DFT results

cubic Pt3Al, +2% isotropic strain within the (111) plane; DFT (r2SCAN); DOS within ~0.2 eV of EF: 0.661 states/eV per atom; mean Fermi speed: 3.999 10⁵ m/s; average in-plane stress (tensile positive): 7.486 GPa
CdP2 (R3m); optPBE-vdW; DOS within ~0.2 eV of EF: 0.130 states/eV per atom
Ge3Si3C2 (Pm); r2SCAN+rVV10; DOS within ~0.2 eV of EF: 0.130 states/eV per atom
Ag3CuRu2 (Amm2), +1.5% isotropic strain within the (001) plane; mBEEF; DOS within ~0.2 eV of EF: 0.632 states/eV per atom; spin polarization P close to the Fermi level: -42.18 %; largest local magnetic moment (spin contribution): 1.867 μ_B